Simulation summary

* HfB2 (P6/mmm), vacancy-mediated zirconium diffusion, substitutional on the Hf site, paired with V_Hf: optB86b-vdW on r2SCAN geometries (remark: not checked against measurements; activation energies built on it missed their lab check) in-plane migration barrier, (001) plane 6.52 eV, upper bound on the barrier to 3D long-range migration, E_m 9.07 eV, highest saddle-point energy for solute jumps, relative to the most stable solute–vacancy pair 6.46 eV
* reaction NiCp2(g) + 10 H2O2(g) → Ni(s) + 10 CO2(g) + 15 H2(g): optB88-vdW//rev-vdW-DF2 (remark: this method missed its lab check, putting depositions too far uphill) ZPE-uncorrected reaction energy (electronic energies only) -28.10 eV, Gibbs free energy of reaction at 200 °C and 1 bar partial pressure of each gas -38.51 eV, Gibbs free energy of reaction at 300 °C and 1 bar partial pressure of each gas -40.11 eV, Gibbs free energy of reaction at 400 °C and 1 bar partial pressure of each gas -41.72 eV